Relaxed structures from a DFT study of Sc on Hf's site near the interface of amorphous HfO2 on amorphous InGaZn4O7

They can include metastable forms and reference structures, such as a clean host or a free molecule. Learned potentials proposed many of the starting structures, and made any amorphous part.

A periodic cell (Ga22Hf79In22O314ScZn88, charge -1), relaxed in HSE06:
526
Lattice="11 11 0 -11 11 0 0 0 26.5684" pbc="T T T"
O -6.604 8.613 0.116
O 4.389 8.614 0.136
O -0.055 7.112 0.547
O -0.05 18.112 0.547
O 2.951 17.481 0.646
O 2.942 6.484 0.656
In 1.465 2.512 0.839
In 1.47 13.514 0.846
O -4.22 8.963 0.9
O 6.772 8.959 0.913
O -1.281 9.495 0.878
O -1.287 20.494 0.879
Zn 0.165 10.785 1.049
Zn 0.158 21.784 1.046
Zn -3.659 7.095 1.096
Zn -3.655 18.093 1.105
O -4.833 5.54 1.315
O -4.836 16.541 1.319
Zn -8.139 8.374 1.41
Zn 2.861 8.371 1.444
Zn -5.09 12.783 1.406
Zn 5.9 12.785 1.42
O 1.282 4.472 1.457
O -9.138 9.967 1.492
O 1.862 9.966 1.51
O -5.84 10.973 1.498
O 5.159 10.972 1.513
O 1.296 15.478 1.462
In -3.011 10.503 1.56
In 7.981 10.501 1.567
O -0.134 1.581 2.02
Zn 4.421 6.04 1.969
O -0.13 12.585 2.019
Zn 4.418 17.027 1.958
Zn -0.832 7.916 2.177
Zn -7.678 11.071 2.154
Zn 3.321 11.072 2.169
Zn -0.831 18.918 2.18
O -3.172 12.423 2.282
O 7.821 12.424 2.284
Zn 5.535 9.142 2.495
Zn -5.462 9.16 2.477
O -8.374 12.872 2.462
O 2.626 12.876 2.474
O -5.587 14.207 2.59
O 5.399 14.223 2.588
O -2.109 4.112 2.696
Zn -4.088 4.366 2.705
O -2.107 15.118 2.691
Zn -4.087 15.365 2.704
Ga -1.698 2.351 2.768
O -2.571 7.233 2.779
Ga -1.694 13.359 2.762
O -2.566 18.236 2.784
O -6.763 7.819 2.854
O 4.228 7.811 2.886
Zn 1.479 5.174 3.198
Zn 1.481 16.177 3.208
O 3.46 5.415 3.602
O 7.048 9.95 3.571
O -3.956 9.955 3.565
O 3.462 16.436 3.617
Zn 0.99 1.846 3.711
O 0.115 6.501 3.663
Zn 0.989 12.854 3.721
In -7.259 14.213 3.722
In 3.741 14.214 3.738
O 0.119 17.503 3.665
O -0.747 9.167 3.923
O -0.732 20.169 3.92
O -7.017 10.585 4.008
O 3.974 10.595 4.025
In -1.959 5.698 4.125
In -1.96 16.701 4.128
O 1.729 3.529 4.424
Zn -2.794 8.659 4.402
Zn 8.216 8.673 4.431
Zn -5.221 11.23 4.396
Zn 5.777 11.201 4.414
O 1.735 14.539 4.436
O -1.038 1.874 4.505
O -1.037 12.883 4.499
O -3.913 4.88 4.628
Ga 3.61 7.038 4.614
O 2.183 8.357 4.588
O -3.914 15.883 4.624
Ga 3.648 18.081 4.566
O 2.196 19.351 4.602
Zn -0.866 10.945 4.719
Zn 10.142 10.937 4.738
Ga 0.4 7.949 4.775
Ga 0.406 18.947 4.777
O -5.989 13.084 5.041
O 5.02 13.079 5.045
O -9.721 11.311 5.096
O 1.269 11.307 5.098
Ga -8.261 10.04 5.174
Ga 2.729 10.033 5.178
Zn -4.637 14.372 5.503
Zn 6.368 14.367 5.503
O -2.721 7.193 5.664
O -5.945 7.403 5.695
O 5.039 7.388 5.715
O -2.724 18.192 5.67
Zn 1.046 4.687 5.897
O -0.961 4.961 5.861
Zn 1.039 15.684 5.92
O -0.963 15.958 5.86
Zn -1.434 3.059 6.101
Zn -4.478 6.15 6.089
O -2.108 10.443 6.113
O 8.898 10.409 6.119
Zn -1.434 14.062 6.099
Zn -4.48 17.153 6.086
O 2.38 6.091 6.225
O 2.351 17.079 6.314
O 6.001 10.835 6.4
O -4.992 10.872 6.385
Ga 1.188 1.361 6.647
O 0.084 7.94 6.58
O 0.069 18.934 6.575
Ga 1.19 12.343 6.657
O -3.232 13.436 6.742
O 7.769 13.417 6.739
Zn -5.648 9.001 6.759
Zn 5.314 8.954 6.841
Zn -6.329 12.333 6.781
Zn 4.679 12.309 6.776
O 0.469 3.007 6.921
O -7.686 9.532 6.884
O 3.274 9.5 6.895
Ga 7.678 11.499 6.946
O 0.465 13.987 6.925
O -5.647 15.513 6.894
O 5.359 15.523 6.9
Ga -3.321 11.53 6.951
In -1.54 6.574 7.321
Zn -0.827 9.578 7.343
In -1.546 17.576 7.328
O -8.15 12.147 7.406
O 2.859 12.121 7.4
Zn -0.807 20.572 7.389
Zn 3.712 5.335 7.471
Zn 2.012 7.684 7.547
Zn 3.701 16.304 7.497
Zn 1.958 18.639 7.577
O 0.1 0.321 7.704
O 0.115 11.294 7.72
O -3.371 5.54 7.99
O -3.381 16.552 7.991
O 6.282 8.348 8.437
O -4.673 8.357 8.362
In -4.434 14.699 8.444
In 6.577 14.67 8.433
Ga -8.334 10.474 8.469
Ga 2.674 10.463 8.494
O 5.247 13.025 8.511
O -5.772 13.054 8.518
Zn 0.633 3.907 8.72
O -0.329 5.593 8.738
O -1.642 8.41 8.721
Zn 0.646 14.896 8.72
O -0.324 16.576 8.724
O 3.495 6.895 8.774
O -3.318 11.282 8.758
O 7.696 11.26 8.751
O -1.607 19.395 8.762
O 1.443 20.112 8.811
O 2.594 4.17 8.92
O 1.465 9.1 8.864
O 2.613 15.154 8.904
O 3.484 17.91 8.874
Zn -7.694 13.38 9.23
Zn 3.333 13.367 9.217
Ga 0.246 0.946 9.438
Zn -6.373 8.371 9.479
Ga 0.255 11.933 9.45
In -4.25 6.465 9.62
O -6.818 10.268 9.606
O 4.193 10.255 9.633
Zn 5.759 11.519 9.61
Zn -5.282 11.565 9.631
In -4.256 17.515 9.616
Zn 4.57 8.32 9.694
O -0.323 2.611 9.811
In -3.333 9.367 9.799
In 7.728 9.357 9.839
O -8.957 11.787 9.825
O 2.057 11.803 9.823
O -0.303 13.603 9.815
O 5.354 15.911 10.028
O -5.642 15.954 10.052
In -0.124 8.95 10.234
In -0.034 19.967 10.321
In 3.305 5.566 10.429
O -0.889 10.889 10.376
O 10.113 10.9 10.373
Zn -2.764 12.373 10.441
Zn 8.282 12.376 10.422
O -3.649 14.148 10.411
O 7.382 14.146 10.401
Ga -0.714 5.938 10.476
In 3.302 16.518 10.456
Ga -0.714 16.945 10.456
O -2.561 6.123 10.887
O -4.941 7.985 10.857
O 6.238 8.061 10.946
O -2.557 17.136 10.867
O 4.079 13.122 11.05
O 0.561 18.124 11.036
O 0.487 7.184 11.061
O -4.118 11.004 11.095
O 6.94 11.02 11.097
O -6.953 13.132 11.064
Zn -5.452 14.386 11.375
Zn 5.584 14.369 11.369
O -2.094 8.888 11.468
In 3.338 11.036 11.548
O -1.991 19.885 11.506
Zn -2.537 4.272 11.637
O 3.74 7.353 11.576
In -7.703 11.002 11.553
Zn -2.575 15.296 11.629
O -0.522 4.577 11.714
O -0.576 15.578 11.708
Zn -0.211 2.635 11.782
Zn -0.238 13.651 11.772
O -9.422 9.799 11.904
O 1.589 9.928 11.973
Zn 2.018 8.059 12.102
O 2.3 15.622 12.076
O 3.717 17.898 12.096
O 2.427 4.74 12.151
Zn -1.568 10.631 12.231
Zn 9.463 10.655 12.247
Zn 2.066 18.965 12.173
O -1.921 12.613 12.282
O 9.09 12.631 12.293
Zn -8.263 13.71 12.442
Zn 2.75 13.707 12.417
Zn -2.694 7.406 12.549
O -6.303 9.723 12.549
Zn -2.728 18.417 12.525
Ga -5.831 7.952 12.574
Ga 5.169 8.038 12.596
O 4.747 9.842 12.623
O 1.054 1.823 12.927
Zn -4.668 10.801 12.945
Zn 6.418 10.835 12.946
O 1.012 12.898 12.994
Zn 0.63 5.442 13.106
Zn 0.559 16.463 13.067
O -5.827 15.022 13.194
O 5.157 15.045 13.168
O -4.453 7.044 13.423
O 6.516 7.034 13.423
O -7.215 11.907 13.461
O 3.688 12.014 13.468
O -2.797 4.125 13.559
O -2.802 15.112 13.555
Zn 3.496 16.164 13.61
O 1.453 7.176 13.719
Zn 1.044 10.914 13.708
Zn 3.501 4.966 13.816
Zn -9.969 10.954 13.756
O -4.454 12.622 13.796
O 6.543 12.659 13.779
O 1.379 18.133 13.772
O -1.451 6.702 13.89
O -0.799 9.992 13.87
Ga -2.735 13.283 13.851
Ga 8.278 13.297 13.861
O -1.475 17.687 13.883
O -0.796 21 13.895
Zn -4.489 5.102 13.989
Zn -4.487 16.101 13.974
Zn -0.232 8.142 14.296
O -3.843 9.608 14.284
O 7.171 9.598 14.276
Zn -0.264 19.143 14.315
O 2.978 3.153 14.416
O 2.963 14.266 14.422
O -0.027 4.334 14.64
O 4.494 8.177 14.626
Zn -6.927 10.258 14.614
Zn 4.071 10.317 14.597
O -0.064 15.303 14.649
O -6.482 8.224 14.73
Hf -6.197 13.222 14.709
Hf 4.809 13.279 14.674
O -8.82 9.735 14.878
O 2.199 9.774 14.921
Sc 1.132 2.705 15.02
Hf 1.149 13.736 14.995
O -1.711 12.536 15.178
O 9.268 12.518 15.183
Hf -1.67 5.268 15.337
Hf -1.722 16.285 15.348
Hf 2.574 7.74 15.399
Hf -2.264 10.343 15.369
Hf 8.733 10.343 15.378
O 3.112 16.795 15.44
Hf 2.56 18.745 15.422
O 3.078 5.782 15.509
Hf -4.49 7.856 15.527
Hf 6.509 7.852 15.517
O -3.721 5.916 15.619
O -10.038 11.866 15.615
O 0.969 11.902 15.611
O -3.734 16.903 15.615
O -6.229 11.689 16.05
O 4.77 11.724 16.006
O 5.122 14.801 16.034
O 0.636 7.948 16.119
O -2.536 8.376 16.12
O -5.909 14.786 16.057
O -2.549 19.352 16.119
O -2.784 3.788 16.233
O -2.802 14.78 16.237
O 0.628 18.965 16.151
O -0.741 10.017 16.602
O -3.454 11.463 16.57
O 7.527 11.468 16.562
O -0.781 21.005 16.64
O 1.841 14.345 16.827
O 1.84 3.326 16.856
Hf -9.714 10.313 16.852
Hf 1.309 10.3 16.863
O -5.621 6.566 17.018
O 5.401 6.593 17.013
O -5.125 9.1 17.02
O 5.823 9.127 16.956
O -1.174 6.048 17.143
Hf 3.402 15.661 17.109
O -1.184 17.039 17.137
Hf 3.364 4.615 17.167
O -8.104 8.77 17.19
O 2.896 8.756 17.186
Hf -2.262 13.082 17.212
Hf 8.739 13.086 17.213
Hf -4.391 4.729 17.367
Hf -0.908 8.057 17.44
Hf -4.411 15.712 17.372
Hf -0.916 19.05 17.464
Hf -5.149 11.065 17.681
Hf 5.839 11.082 17.657
O -0.762 3.518 18.071
O -9.063 11.689 18.105
O 1.943 11.715 18.08
O -0.75 14.516 18.055
Hf -6.531 7.931 18.183
Hf 4.473 7.925 18.181
O -0.855 1.042 18.292
O -0.857 12.038 18.3
O -3.759 13.843 18.321
O 7.243 13.859 18.32
O 2.979 17.226 18.329
O 2.999 6.227 18.37
Hf 0.919 2.314 18.487
Hf 0.907 13.317 18.517
O -6.11 15.253 18.519
O 4.886 15.26 18.493
O 0.333 9.393 18.626
O -3.325 16.798 18.747
O 0.301 20.399 18.652
O -3.319 5.82 18.753
O -2.236 8.658 18.922
O -2.266 19.66 18.921
O -6.274 9.876 18.974
O 4.741 9.874 18.963
O -3.519 11.261 19.032
O 7.48 11.273 19.017
O 2.326 3.796 19.25
Hf -1.446 5.1 19.188
O -5.907 12.482 19.229
O 5.082 12.484 19.204
O 2.31 14.793 19.24
Hf -1.456 16.096 19.189
O 0.307 17.86 19.346
O 0.327 6.867 19.365
Hf -1.646 10.604 19.566
Hf 9.357 10.606 19.555
O -5.371 7.42 19.832
O 5.631 7.427 19.839
Hf 1.857 5.674 20.106
Hf -6.814 14.221 20.106
Hf 4.181 14.224 20.079
Hf 1.847 16.674 20.087
Hf -3.34 7.672 20.283
Hf 7.656 7.686 20.302
Hf -3.803 12.97 20.312
Hf 7.2 12.975 20.305
O -2.361 3.628 20.38
Hf 1.056 8.75 20.36
O -2.355 14.616 20.37
Hf 1.056 19.76 20.367
O 0.628 1.996 20.513
O 0.619 12.988 20.518
O -8.609 10.296 20.575
O 2.39 10.297 20.56
Hf -6.651 10.958 20.566
Hf 4.349 10.959 20.55
O 2.747 18.565 20.633
O -0.064 4.671 20.733
O 2.741 7.569 20.669
O -0.068 15.668 20.732
O 8.976 12.115 20.838
O -2.016 6.396 20.931
O -2.027 12.109 20.851
O -2.023 17.392 20.93
O -0.13 10.323 21.045
O -5.099 14.399 21.119
O 5.89 14.399 21.105
O -0.132 21.331 21.053
O 3.585 4.998 21.21
O -7.671 12.652 21.191
O 3.324 12.653 21.173
O 3.577 15.997 21.19
O -2.654 9.502 21.29
O 8.347 9.505 21.291
O -4.847 11.505 21.44
O 6.149 11.508 21.427
Hf -0.989 2.726 21.555
Hf -0.999 13.724 21.569
Hf -6.311 7.367 21.665
Hf 4.688 7.372 21.675
Hf -9.431 11.708 21.826
Hf 1.576 11.7 21.828
O -6.286 9.427 21.894
O 4.704 9.435 21.893
O -0.049 7.976 22.068
O -0.052 18.976 22.065
O -4.29 7.964 22.152
O 6.703 7.981 22.166
O 1.4 5.926 22.324
O 1.399 16.931 22.312
Hf -0.776 5.88 22.456
Hf -0.777 16.881 22.455
O -5.261 5.872 22.652
O 5.754 5.879 22.654
Hf -4.399 10.018 22.706
Hf 6.582 10.036 22.717
O -3.14 13.527 22.673
O 7.843 13.516 22.671
Hf -1.118 9.848 22.841
Hf -1.125 20.851 22.842
O -0.163 1.153 22.938
O -0.156 12.149 22.94
O 1.743 3.262 22.975
O -9.379 9.717 23.008
O 1.621 9.723 23.003
O 1.746 14.264 22.977
Hf -4.454 15.06 22.972
Hf 6.541 15.053 22.961
Hf 2.966 15.687 23.138
O -0.701 3.928 23.188
Hf 2.963 4.684 23.154
O -0.697 14.932 23.192
O -2.724 5.478 23.429
O 3.566 7.258 23.368
Hf 1.539 7.707 23.45
O -2.721 16.481 23.438
O 3.56 18.261 23.357
Hf 1.533 18.705 23.454
O -2.718 10.871 23.558
O 8.276 10.872 23.56
O -6.375 14.48 23.634
O 4.623 14.476 23.63
O -2.168 8.26 23.784
O -8.652 11.991 23.778
O 2.358 11.991 23.775
O -2.168 19.259 23.788
Hf -3.891 7.063 24.089
Hf -3.894 18.069 24.096
O -5.271 11.59 24.236
O 5.726 11.585 24.23
Hf 0.54 2.464 24.478
O -0.033 6.721 24.478
O -4.941 8.881 24.491
O 6.049 8.882 24.504
Hf 0.545 13.465 24.482
O -0.036 17.717 24.477
Hf -3.24 12.498 24.641
Hf 7.755 12.499 24.644
O -0.222 9.663 24.735
O -0.225 20.664 24.738
Hf -6.945 12.877 24.846
Hf 4.056 12.878 24.848
Zn -1.863 4.127 24.88
O 2.465 5.67 24.874
Zn -1.86 15.129 24.885
O 2.464 16.667 24.864
Hf -9.168 10.429 24.99
Hf 1.835 10.431 24.988
O -3.821 14.567 24.965
O 7.177 14.569 24.959
O -1.461 2.094 25.1
O -1.457 13.095 25.099
O -5.404 6.117 25.256
O 5.592 6.118 25.26
O 2.153 8.414 25.266
O 2.149 19.409 25.27
Hf -7.094 7.158 25.461
Hf 3.903 7.161 25.475
O 2.395 2.895 25.592
Hf -1.15 8.09 25.635
O 2.398 13.891 25.598
Hf -1.15 19.09 25.639
O -0.014 4.103 25.726
O -7.338 11.015 25.74
O 3.662 11.017 25.745
O -0.009 15.101 25.733
O -2.807 6.987 25.903
O -2.809 17.992 25.909
O 0.814 0.877 26.046
Hf -5.439 10.18 26.046
O 0.818 11.875 26.046
Hf 5.555 10.177 26.061
O -3.716 11.382 26.308
O 7.28 11.376 26.309
Zn -5.1 15.397 26.257
Zn 5.905 15.395 26.254
Hf 1.084 5.639 26.395
O -5.899 13.598 26.368
O 5.11 13.594 26.369
Hf 1.089 16.64 26.394
